compound & space group & system & theory & E_surf [J m-2] \\
\hline
GaNi2Ge3 (01-15) & #160 & spin polarization neglected & DFT (r2SCAN) & 1.04 \\